r2SCAN with HSE06 band edges predicts that Sr on In's site in InAl3As4 (P-43m) (an ordered alloy, in the growth that favours it most, with chemical potentials relative to the elements of -2.57 eV for Sr and -0.67 eV for In) (remark: not checked against measurements) has a formation energy E_f of the defect with charge -1 for a Fermi level at the top of the valence band of 3.48 eV and a defect formation enthalpy with the Fermi energy at midgap of 2.41 eV.
r2SCAN with HSE06 band edges + a hydrogenic model with r2SCAN's band mass predicts that Te on Sb's site in Al8SbAs7 (F-43m) (an ordered alloy, in the growth that favours it most, with chemical potentials relative to the elements of -0.92 eV for Te and -0.52 eV for Sb) (remark: not checked against measurements) has a formation energy E_f of the defect with charge 0 for a Fermi level at the top of the valence band of 0.60 eV.